Crystal	Symmetry	System	Functional	Remark	Enthalpy of formation [eV per atom]
orthorhombic HgCsSe	Cmcm	-	TPSS	-	-0.46
rhombohedral Pb₅C₃Ge₂	R3m	-	DFT-LDA	-	1.14
rhombohedral ordered SnS₁.₇₅Se₀.₂₅	R3m	-	DFT (PBEsol)	doubtful: it includes the strain energy of another functional's geometry	-0.42
trigonal Sn₃Si₅C₄Ge₄	P3m1	-	PET-OMAD-S (machine-learned potential)	-	0.46
rhombohedral Sn₂Cu₃Ni₃	R3m	-	DFT-LDA	doubtful: it includes the strain energy of another functional's geometry	-0.07
tetragonal Mn₂Cr₂C	P4/mmm	-	DFT (PBE)	-	0.08
monoclinic Cd₂Sb₂O₇	C2/m	-	r2SCAN meta-GGA	-	-1.37
monoclinic SnSSe	Cm	Cm order with 42% unlike pairs	SevenNet-l3i5+D3(BJ) (machine-learned potential)	-	-0.45
orthorhombic CuPt₃	Pmmm	-	AM05	-	-0.05
orthorhombic ordered HgS₀.₅Se₀.₅	Amm2	-	rVV10	-	0.04
cubic ZnOsYLu	F4̄3m	-	DFT (PBE)	-	-0.34
tetragonal SnNbPb₂O₆	P4/mmm	-	DFT (PBE)	doubtful: it includes the strain energy of another functional's geometry	-1.64